DFT results

atomic F adsorbed on bare amorphous HfO2, adsorbate loading of 0.84 per nm² by r2SCAN+rVV10 (remark: not checked against measurements; one small patch, and a learned potential made the glass) → adsorption energy (negative if bound) -3.41 eV, adsorption energy (against half a free F2 molecule) -2.55 eV
SiMeCl3 adsorbed on α-cristobalite SiO2(101) with 2.4 OSiMe3 and 2.4 OH per nm², molecularly adsorbed at 0.61 per nm² by r2SCAN+rVV10 (remark: not checked against measurements; one of several forms of this termination) → adsorption energy (negative if bound) -0.42 eV
cyclic C(CH2CH3)CH2CH2CH2CH2CH adsorbed on the Ru(0001) surface by optB88-vdW//rev-vdW-DF2 (remark: the same calculation in rev-vdW-DF2 missed its lab check) → adsorption energy (negative if bound) -1.44 eV, formation energy (against CH4(g) and H2(g)) 4.88 eV
SiH2(NMe2)2 adsorbed on Si0.5Ge0.5(100)-(2×1), with one H on each dimer atom, molecularly adsorbed at 0.82 per nm² by RPBE-D3//r2SCAN+rVV10 (remark: not checked against measurements; one random arrangement of the alloy) → adsorption energy (negative if bound) -0.47 eV